Computed values

r²SCAN+rVV10 predicts that W(NtBu)2(NMe2)2 adsorbed on bare cubic TaN(100), distorted (coverage 0.65 per nm², intact) (remark: the thin slab distorts; the surface is metastable, as it has a lower form; at best metastable, as a reacted form is lower in r2SCAN+rVV10; a bond of the surface opens) has a net Bader charge on the adsorbate of -0.54 e and a work function change on adsorption of -0.51 eV.

rev-vdW-DF2 gives interstitial N in the Rh(111) subsurface (N coverage 10.6 atoms/nm² (6 per cell), most weakly bound atom at its most stable site 2.15–4.3 Å below the surface, the rest staying adsorbed) a vibrational frequency of N in the fixed host (lowest of three modes) of 438 cm⁻¹, a vibrational frequency of N in the fixed host (middle of three modes) of 476 cm⁻¹ and a vibrational frequency of N in the fixed host (highest of three modes) of 499 cm⁻¹.